S-site H in free-standing 2H-WS2 single layer was studied in dielectric-dependent range-separated hybrid r2SCAN, where its most stable charge with Fermi level in mid gap equals 0.00 e, its highest stable charge equals 1 e and its lowest stable charge equals -1 e.
S-site B in free-standing 2H-MoS2 single layer was studied in r2SCAN+rVV10, where its most stable charge with Fermi level in mid gap equals -1 e.
a vacancy of N beside a vacancy of N in free-standing monolayer h-BN was studied in rev-vdW-DF2, where its most stable charge with Fermi level in mid gap equals 0.00 e.